Calculated properties

1. atomic N adsorbed on TiN(111), with a full layer of O in the places of the next N, and H on one O in three, adsorbate density 1.08 nm^-2: RPBE (remark: an idealized termination; a bond of the surface opens) minimum N-Ti distance between adsorbate N and surface Ti 1.86 Å
2. N2/C54-TiSi2(111) (Si-terminated): rev-vdW-DF2 nearest surface Ti distance from adsorbate N 2.16 Å, nitrogen–nitrogen bond length in the adsorbate 1.12 Å
3. Ti(NMe2)4 adsorbed on bare Ti(0001), undissociated, 0.84 molecules/nm²: r²SCAN+rVV10 (remark: the slab's magnetism is unchecked; the slab's magnetism is probably much exaggerated; at best metastable, as a reacted form is lower in r2SCAN+rVV10) minimum N-Ti distance between adsorbate N and surface Ti 2.16 Å, largest Ti-N bond length change upon adsorption 0.195 Å, largest C-N bond length change upon adsorption 0.029 Å, largest C-H bond length change upon adsorption -0.010 Å
4. benzotriazole adsorbed on hydroxylated anatase TiO2(001), with 4.7 terminal OH per nm², undissociated, 0.78 molecules/nm²: r²SCAN+rVV10 (remark: the real surface's reconstruction is left out) minimum N-Ti distance between adsorbate N and surface Ti 2.35 Å, largest-magnitude change in N-N bond length on adsorption (signed) -0.016 Å
5. SiClN(CH3)2 adsorbed on Si/Ti-terminated Ti5Si3(0001): rev-vdW-DF2 (remark: the program warned about an electronic state; some starts fell apart, so it may be short-lived) nearest surface Ti distance from adsorbate N 2.25 Å, nearest surface Ti distance from adsorbate Si 2.44 Å, nearest surface Ti distance from adsorbate Cl 2.50 Å, longest C–N bond in the adsorbed species 1.49 Å, N-Si bond length of the adsorbed species 1.85 Å, Si-Cl bond length of the adsorbed species 2.26 Å
6. SiCl2N(CH3)2* on Si-terminated TiSi(210) (cell axes b < c < a): rev-vdW-DF2 nearest surface Ti distance from adsorbate N 2.28 Å, nearest surface Ti distance from adsorbate Si 2.51 Å, nearest surface Ti distance from adsorbate Cl 2.60 Å, C-N bond length of the adsorbed species 1.49 Å, N-Si bond length of the adsorbed species 1.87 Å, longest Si–Cl bond in the adsorbed species 2.33 Å